Computed values

Calculations on Y$_2$ThSiON$_4$(101) surface in I4/mcm, tetragonal with DFT (r2SCAN) yield a surface formation energy of 1.67 J m-2.
With DFT (r2SCAN), we obtain for PtMo$_2$N$_3$(10$\bar{1}$2) surface in P$\bar{6}$m2, hexagonal a surface formation energy of 2.49 J m-2.
Calculations on Bi$_2$Mo$_3$O$_{12}$(100) surface in Pbcn, orthorhombic with DFT (r2SCAN) yield a surface formation energy of 0.13 J m-2.
With r2SCAN+rVV10, we obtain for Na$_3$NbSe$_4$(010) surface in Fdd2, orthorhombic a surface formation energy of 0.34 J m-2.
With r2SCAN+rVV10, we obtain for a (101) slab of (CO$_2$)$_2$(SO$_3$) in P2$_1$, monoclinic a surface formation energy of 0.14 J m-2.
Calculations on the (131) surface of Ca4Ga6O12(O2) in Fmm2 with DFT (r2SCAN) yield a surface formation energy of 1.11 J m-2.
Calculations on the (001) surface of CsHf2Te3Se in P21/m with r2SCAN+rVV10 yield a surface formation energy of 0.27 J m-2.
Calculations on Sr$_{19}$SiO$_{20}$(010) surface in P2$_1$, monoclinic with DFT (r2SCAN) (remark: may be polar) yield a surface formation energy of 0.59 J m-2.